Computed values

Compound; Space group; Case; Functional; Remark; Result
InVN2Cl2; #8; (100) in-plane biaxial strain of -2%; LDA; -; "strain energy per atom 5.865 meV/atom; mean in-plane stress σ∥ (positive = tensile) -2.814 GPa"
CdHgSSe; #160; ε_[0001] = -1%, uniaxial; MACE-MPA-0 (machine-learned potential); -; "strain energy per atom 0.541 meV/atom; uniaxial stress (tension positive) -0.602 GPa"
B2 CsCl; -; (111)-plane biaxial strain: +1.5%, cell clamped out of plane; PBE; -; "strain energy per atom 1.161 meV/atom; mean in-plane stress σ∥ (positive = tensile) 0.441 GPa"
FeNbSe4; #8; (100)-plane biaxial strain: +1%, cell clamped out of plane; PBE+rVV10L; doubtful: it includes the strain energy of another functional's geometry; strain energy per atom -3.829 meV/atom
CsNiCl3-type CsCdBr3; -; ε_[0001] = +1%, uniaxial; PBE+D3(BJ); -; "strain energy per atom 0.309 meV/atom; uniaxial stress (tension positive) 0.297 GPa"
BiSbSe3; #62; ε_[010] = -2%, uniaxial; LDA; -; "strain energy per atom 2.361 meV/atom; uniaxial stress (tension positive) -1.436 GPa"
rock salt LiCl; #225; (111) in-plane biaxial strain of +2%; PBE; -; "strain energy per atom 3.003 meV/atom; mean in-plane stress σ∥ (positive = tensile) 1.350 GPa"
GaBiO4; #152; (0001) in-plane biaxial strain of -3%; PBE; -; "strain energy per atom 4.116 meV/atom; mean in-plane stress σ∥ (positive = tensile) -1.059 GPa"
Ga7AlP3As5; #8; (001)-plane biaxial strain: +1.6%, cell clamped out of plane; PET-OMAD-S+D3(BJ) (machine-learned potential); -; "strain energy per atom 5.785 meV/atom; mean in-plane stress σ∥ (positive = tensile) 2.643 GPa"
Nb2CN; #166; (10-10) in-plane biaxial strain of -1%; PET-OMat-S (machine-learned potential); -; "strain energy per atom 3.779 meV/atom; mean in-plane stress σ∥ (positive = tensile) -5.386 GPa"
ZnSnO2; Pm; +1.5% biaxial strain in the (001) plane, other dimensions held; SevenNet-0 (machine-learned potential); -; "strain energy per atom 1.915 meV/atom; mean in-plane stress σ∥ (positive = tensile) 1.175 GPa"
CdI2; -; sheet, +1.6% biaxial strain in its plane; PBEsol; -; "strain energy per atom 2.791 meV/atom; average in-plane stress (tensile positive) 0.542 N/m"
α-Mg3Sb2; -; (10-10) in-plane biaxial strain of -3%; SevenNet-0+D3(BJ) (machine-learned potential); -; "strain energy per atom 8.596 meV/atom; mean in-plane stress σ∥ (positive = tensile) -1.857 GPa"
wurtzite SnC; -; (0001) in-plane biaxial strain of +0.75%; PET-MAD-S 1.6 (machine-learned potential); -; "strain energy per atom 1.848 meV/atom; mean in-plane stress σ∥ (positive = tensile) 2.428 GPa"
CoNiSi2; #31; (100)-plane biaxial strain: +3%, cell clamped out of plane; SevenNet-l3i5 (machine-learned potential); doubtful: it relaxed to a cell whose proportions differ from the given one's by over 8%; "strain energy per atom 25.02 meV/atom; mean in-plane stress σ∥ (positive = tensile) 10.50 GPa"
InGa3Te4; #156; ε_[1-100] = -1%, uniaxial; PBE+D3(BJ); -; "strain energy per atom 0.621 meV/atom; uniaxial stress (tension positive) -0.599 GPa"
WTe2; -; free-standing 2D crystal, uniaxial ΔL/L0 = +1.6% along the in-plane direction orthogonal to a shortest lattice vector; PBE; -; "strain energy per atom 2.469 meV/atom; in-plane uniaxial stress (+ tensile, − compressive) 1.310 N/m"
TiWO5; #38; (100) in-plane biaxial strain of -1.5%; PET-OMat-S (machine-learned potential); -; "strain energy per atom 9.181 meV/atom; mean in-plane stress σ∥ (positive = tensile) -7.592 GPa"
Au2CuSn3; #8; (010) in-plane biaxial strain of -1%; PET-OMat-S (machine-learned potential); -; "strain energy per atom 1.551 meV/atom; mean in-plane stress σ∥ (positive = tensile) -1.100 GPa"
WMoSe4; #59; ε_[001] = -4.5%, uniaxial; GFN1-xTB (tight binding); -; "strain energy per atom 20.18 meV/atom; uniaxial stress (tension positive) -7.811 GPa"
ZnSiN2; R3m; -2.4% biaxial strain in the (0001) plane; r2SCAN; -; "strain energy per atom 17.48 meV/atom; mean in-plane stress σ∥ (positive = tensile) -11.20 GPa"
MnFeB8; #10; under +0.75% shear between [100] and [010]; MACE-MPA-0 (machine-learned potential); -; "strain energy per atom 0.256 meV/atom; σ_shear 1.535 GPa"
rock-salt SnTe; Fm-3m; -1% biaxial strain in the (001) plane; PBEsol; -; "strain energy per atom 2.960 meV/atom; mean in-plane stress σ∥ (positive = tensile) -1.454 GPa"
NbMoAl10; R-3; -3% uniaxial strain along [0001]; PET-OMat-S (machine-learned potential); -; "strain energy per atom 8.040 meV/atom; uniaxial stress (tension positive) -5.625 GPa"
CaMgF4; P4/mmm; -2% biaxial strain in the (100) plane; PET-OMat-S (machine-learned potential); -; "strain energy per atom 4.718 meV/atom; mean in-plane stress σ∥ (positive = tensile) -3.202 GPa"
Ta2O5; #65; ε_[001] = +3%, uniaxial; PET-OMat-S+D3(BJ) (machine-learned potential); -; "strain energy per atom 25.34 meV/atom; uniaxial stress (tension positive) 18.55 GPa"
K2PtC2; P-3m1; +3% uniaxial strain along [11-20]; r2SCAN; -; "strain energy per atom 1.904 meV/atom; uniaxial stress (tension positive) 0.859 GPa"
K2BiCPO7; P21/m; +4.5% uniaxial strain along [100]; PET-MAD-S 1.6 (machine-learned potential); -; "strain energy per atom 3.768 meV/atom; uniaxial stress (tension positive) 1.636 GPa"
Ba3Ti2ZrO9; #65; (001) in-plane biaxial strain of -0.8%; r2SCAN; -; "strain energy per atom 2.109 meV/atom; mean in-plane stress σ∥ (positive = tensile) -2.954 GPa"
NbW3C4; #44; (100) in-plane biaxial strain of +3%; MACE-MPA-0 (machine-learned potential); -; "strain energy per atom 47.67 meV/atom; mean in-plane stress σ∥ (positive = tensile) 23.23 GPa"
C36 NbCo2; P63/mmc; +1.6% uniaxial strain along [1-100]; MACE-MPA-0 (machine-learned potential); -; "strain energy per atom 1.942 meV/atom; uniaxial stress (tension positive) 3.063 GPa"
Mg2CdZn5O8; #8; (001) in-plane biaxial strain of +1%; MACE-MPA-0 (machine-learned potential); -; "strain energy per atom 1.180 meV/atom; mean in-plane stress σ∥ (positive = tensile) 1.463 GPa"